When arsenic at the germanium position in WGeSi (space group I4mm) (1 in every 9 substituted) is calculated with DFT (PBEsol), the density of states N(E) averaged over approximately EF ± 0.4 eV is 0.210 states/eV per atom.